First-principles data

- GaAlPAs (Pmm2): PET-OMat-S (machine-learned potential) volume 22.2 Å³ per atom
- Sc7Ni2Te2 (Imm2): r2SCAN+rVV10 volume 21.3 Å³ per atom
- ZrNbSe3Te (No. 6), +1.5% equibiaxial strain in (001): rVV10 volume 26.0 Å³ per atom
- SrCuMnGe2 (No. 119), uniaxial strain ∥ [001]: +2%: HSEsol (remark: doubtful) volume 19.4 Å³ per atom